Simulation summary

MS1 predicts that BeCd3Te3S [Cm] has a calculated minimum direct band gap of 1.342 eV.
PBEsol gives MgHgSi2P4 [I-4] a calculated bandgap energy of 1.42 eV.
PET-MAD-S 1.6 (machine-learned potential) gives ordered In0.75Al0.25As0.75Sb0.25 [Pm] (remark: without LO-TO splitting) a highest phonon wavenumber at q = 0 (without LO–TO splitting) of 324 1/cm.
rev-vdW-DF2 gives BaPdCuGa [R3m] an enthalpy of formation of -0.44 eV/atom.
r2SCAN gives BeZnTeS [Cm] a static dielectric constant of 9.6.
rSCAN predicts that Sc3RhAl3Si2 [P-62m] has a D(E) averaged from about 0.2 eV below to about 0.2 eV above EF of 0.323 states/eV per atom.
PET-OMAD-S (machine-learned potential) predicts that TaMoAs2 [Imm2] has a bulk modulus B of 183 GPa.
PBEsol gives Pb6S3SeTe2 [C2/m] ([010], [100] shear strain component = +1.8%) a lowest zone-center optical phonon frequency (negative if imaginary) of 26.59 1/cm.
LDA predicts that MgZn5Te6 [P-31m] has a mean atomic volume of 23.1 A^3/atom.
HSE06 predicts that ordered Mg0.4Zn0.6S0.2Se0.8 [Cm] has a mean atomic volume of 23.7 A^3/atom.
r2SCAN predicts that BaAuZn2Ga [I4mm] has a mean atomic volume of 22.2 A^3/atom.
PBEsol predicts that PdAuO2 [C2/m] has a calculated bandgap energy of 0.00 eV.